First-principles data

compound & symmetry & case & functional & remark & result \\
\hline
hafnium sulfide (HfS$_2$) & P-3m1 & 1T, uniaxial stress, tensile along [2-1-10], other stress components fully relaxed & r2SCAN+rVV10 & - & small-strain Young's modulus 146 GPa \\
surface reaction (CH3)2NNH2* → CH3N(CH2)NH2* + H* on the (111) face of iridium at an initial methylcyclopentadienyl (MeCp) coverage of 1.9 nm⁻² & - & in-plane cell area 1.61 nm² & harmonic transition-state theory on rev-vdW-DF2 & this method missed its lab check on clean surfaces' barriers; any barrier to entering the layer is left out; may be too fast, as any rise to the separated fragments isn't counted & log10(reaction probability per collision from the gas) at 300 °C, site blocking by the layer ignored -0.3 \\